Calculated properties

Ta2SnO6 [C2/m], biaxially strained by -1.6% in the (001) plane / HSE / calculated E_gap 3.22 eV
SrIn4As2 [C2/m] / N12 / near-Fermi-level density of states (DOS, window half-width ≈ 0.2 eV) 0.393 states/eV per atom
MoNbGe2 [P-6m2], at 5 GPa / GGA-PBEsol (remark: doubtful) / extinction coefficient at 589 nm 1.989
Pb3SiO [Pm-3m] / DFT-LDA / volume 23.0 Å^3/atom